At the r2SCAN+D4 level, Cd₂ZnBeSe₄ [P4̄2m] shows a hole effective mass (harmonic mean over directions) of 0.332 mₑ and a highest zone-center phonon frequency of the computed cell of 429.2 cm-1.
According to r2SCAN+rVV10, Pb₃SnCaS₅ [Imm2] has a hole effective mass (harmonic mean over directions) of 0.233 mₑ.
At the PBEsol+D3 level, Sn₃Ba₂O₈ [C2/m] shows a hole effective mass (harmonic mean over directions) of 2.128 mₑ.
At the r2SCAN level, SnGa₄Sb₂Te [I4̄2m] shows a hole effective mass (harmonic mean over directions) of 0.073 mₑ.
According to r2SCAN, Sc2InAlN4 [P3m1] has a hole effective mass (harmonic mean over directions) of 0.632 mₑ.
According to rVV10, Tl₃TeI [C2/m] has a hole effective mass (harmonic mean over directions) of 0.634 mₑ, a polycrystalline shear modulus in the Voigt-Reuss-Hill approximation of 5.55 GPa, a Young's modulus (Voigt–Reuss–Hill average) of 15.27 GPa, a Poisson's ratio νH in the Hill approximation of 0.376 and a longitudinal sound velocity vl (polycrystalline) of 1.942 km s⁻¹.
At the PBEsol level, MgZn3Se2Te2 [Amm2] shows a hole effective mass (harmonic mean over directions) of 0.238 mₑ, a polycrystalline shear modulus in the Voigt-Reuss-Hill approximation of 21.37 GPa, a Young's modulus (Voigt–Reuss–Hill average) of 56.32 GPa, a Poisson's ratio νH in the Hill approximation of 0.318 and a longitudinal sound velocity vl (polycrystalline) of 3.988 km s⁻¹.
According to PBEsol, GaNaRb₂I₄ [P2/m] (remark: doubtful) has a hole effective mass (harmonic mean over directions) of 1.292 mₑ.